DFT results

| compound | symmetry | method | result |
|---|---|---|---|
| TaW2N3 | P-6m2 | PET-OMat-S (machine-learned potential) | modulus of rigidity (Hill average) 147.8 GPa; E$_{VRH}$ 387.5 GPa; elastic tensor component C$_{11}$ 585.6 GPa; elastic tensor component C$_{12}$ 189.6 GPa; elastic tensor component C$_{13}$ 240.7 GPa; elastic tensor component C$_{33}$ 562.3 GPa |
| Cu1 H2 O2 Rb1 | C2 | r2SCAN | conduction-band effective mass 0.78 m₀ |